MoSiO$_{4}$ [C2/m] | HSE06 | calculated electronic band gap 0.84 eV
GeWO$_{4}$ [C2/m] | HSE06 | Young's modulus E from the HSE06 hybrid functional 378 GPa | HSE06 shear modulus G 148 GPa | bulk modulus B 286 GPa
CrGe [P213], (201) surface | r2SCAN | work function φ 4.48 eV
GaYBaO$_{4}$ [Cmcm], no spin | r2SCAN+U | crystallographic density D$_{x}$ 6.40 g/cm³
Ge3MoO6 [P-1] | r2SCAN+U | crystallographic density D$_{x}$ 5.33 g/cm³ | E$_{hull}$ (compound itself excluded from the hull) 76 meV/atom
FeMnSe$_{2}$I [C2/m] | r2SCAN+rVV10 | crystallographic density D$_{x}$ 5.03 g/cm³ | E$_{hull}$ (compound itself excluded from the hull) 62 meV/atom | E$_{coh}$ 3.61 eV atom⁻¹
Ca2AlOsO6 [P21/c] | r2SCAN | bulk elastic modulus 196 GPa
MnO2 [Pbcn] | r2SCAN+U | maximum altermagnetic spin splitting 0.33 eV | mean altermagnetic spin-splitting energy ⟨ΔE⟩ 0.056 eV | energy of the lowest non-altermagnetic order relative to the lowest altermagnetic order 0.0 meV per magnetic atom
AuAgCs$_{2}$ [Fm-3m] | r2SCAN | crystallographic density D$_{x}$ 5.77 g/cm³ | E$_{hull}$ (compound itself excluded from the hull) 66 meV/atom | E$_{coh}$ 2.03 eV atom⁻¹
ZnCrTiSe3S [Cm] | r2SCAN+rVV10 | formation enthalpy -1.09 eV atom⁻¹
GaInNi$_{2}$O$_{5}$ [P-1] | r2SCAN+U | total magnetic moment per atom 0.11 μB/atom
In$_{2}$CrTi$_{5}$ [I4/mcm], u: 5.9, double counting: fixed, bands: pbesol, kelvin: 600 | PBEsol+DMFT at 600 K with U = 5.9 eV and a fixed double counting | proportion of states on the magnetic ions at the poorer edge of the DMFT band gap, defined as 0 if the gap is absent or set by a broad band 0.00 %
Ta$_{4}$HfLu$_{7}$Li$_{4}$O$_{23}$N [P1] | an optimally tuned hybrid (PBE-based) | tuned short-range Fock exchange fraction α 21.9 % | spread of the Wannier function used for tuning 1.70 Å²
In$_{9}$C$_{20}$F$_{18}$ [P1] | r2SCAN+rVV10 | crystallographic density D$_{x}$ 4.22 g/cm³ | E$_{hull}$ (compound itself excluded from the hull) 31 meV/atom | E$_{coh}$ 5.55 eV atom⁻¹ | DOS(E$_{F}$) 0.00 per eV per atom
CsAgCoF6 [P-1] | r2SCAN+U | modulus of rigidity 19 GPa | Young's modulus E 46 GPa
GaMgAt$_{5}$ [P-1] | r2SCAN+rVV10 | calculated electronic band gap 1.53 eV
AlInSe$_{2}$S [I4$_{1}$/amd] | r2SCAN+rVV10 | formation enthalpy -0.86 eV atom⁻¹
MnHfB$_{4}$ [P6/mmm] | r2SCAN | maximum on-site magnetic moment 2.88 μB | magnetization 0.00 T | magnitude of the spin polarization at the Fermi level 0.00 % | magnetic energy difference ΔE = E$_{other}$ − E$_{FM}$ (lowest-energy other order) -7 meV per magnetic atom
LiMnOF [P3m1] | r2SCAN+U | mean atomic volume 12.2 A^3/atom
CrSc$_{2}$ZnO$_{6}$ [C2/c] | r2SCAN+U | calculated electronic band gap 0.84 eV
FeAgSeO$_{4}$ [P6$_{3}$] | a learned potential, on a structure that the potential relaxed and DFT didn't | volume after relaxation with a machine-learning interatomic potential instead of DFT 14.98 A^3/atom | MLIP formation energy (MLIP-relaxed structure, no DFT relaxation) -0.946 eV atom⁻¹ | machine-learned force field energy above the hull of competing phases (MLFF-optimised geometry, not optimised by DFT) 148 meV/atom
(01-12) Al$_{2}$Mn$_{6}$MoTi$_{3}$ surface [P3m1] | r2SCAN | E$_{surf}$ 2.25 J/m^2
(10-12) AlFe$_{3}$Ti$_{2}$ surface [P6$_{3}$/mmc] | r2SCAN | work function φ 3.80 eV
AsF$_{5}$ [P6$_{3}$/mmc] | HSE06 | calculated electronic band gap 7.65 eV